First-principles data

| compound | symmetry | case | theory | result |
|---|---|---|---|---|
| GaN (gallium nitride) | P63mc | Cd on Ga's site at the I1 stacking fault on (0001), charge -1 | DFT (r2SCAN) | Bader charge of Cd (on the site nearest the fault plane) 1.00 e; distance from Cd to its nearest atom (on the site nearest the fault plane) 2.178 Å; Bader charge of Cd (far from the fault) 1.01 e; distance from Cd to its nearest atom (far from the fault) 2.178 Å |
| one Cd atom on free-standing pristine monolayer 1T-ZrS2 | - | where it lands | r2SCAN+rVV10 | Bader charge of Cd 0.35 e; Hirshfeld moment of Cd 0.00 μB; net spin moment 0 μB; shortest Cd-S distance 2.98 Å |
| one cadmium atom on an unsupported 1H-TaS2 monolayer with a pair of sulfur vacancies stacked directly above one another in the two faces | - | where it lands | rev-vdW-DF2 | Bader charge of Cd 0.32 e; Hirshfeld moment of Cd 0.00 μB; net spin moment 0 μB; shortest Cd-Ta distance 2.99 Å |
| CdTe (cadmium telluride) | F-43m | - | DFT (r2SCAN) | Bader charge of Cd (on the site beside 4 Te) 0.60 e; Bader charge of Te (on the site beside 4 Cd) -0.60 e |